SiSn (I-4m2) was studied in GGA-PBEsol, where its lattice parameter a equals 5.299 Å, its unit cell dimension c equals 2.990 Å, its volumetric mass density equals 5.806 g/cc and its average distance from each atom to its closest neighbor equals 2.753 Å.